formula & symmetry & case & method & result \\
\hline
GeSi$_{4}$ & R3m & +1% axial strain in the [0001] direction & PBEsol & m$_{e}$* 0.27 m0 \\
SiGeO$_{4}$ & Cmmm & - & PBE & G$_{Hill}$ 157.2 GPa; modulus of elasticity (Hill average) 386.1 GPa; Poisson's ratio from the Hill-averaged bulk and shear moduli 0.228; polycrystalline longitudinal sound velocity 9.319 km s⁻¹; transverse acoustic velocity v$_{T}$ in polycrystalline form 5.529 km s⁻¹ \\